First-principles data

Calculations on the band of the Si-O stretch of OH bonded to Si (mixed with the motion of the slab's own bonds; the lower in wavenumber of 2 such; one mode per cell) at the reacting site after the step O-SiMe3* + ZrCl4 → O-ZrCl3* + SiMe3Cl (earlier: SiMe3(NMe2) binds at O-H and loses NMe2 as HNMe2) on α-cristobalite SiO₂(101) surface with 4.9 single silanol groups per nm² (1.6 nm² per periodic cell) with r2SCAN+rVV10 (remark: the product may have lower forms) yield a mean length of the stretching bonds of 1.633 Å, a Cartesian force constant between the bond's two atoms (along the bond) of 25.5 eV/Å² and a share of the named motion in the band of 73 %.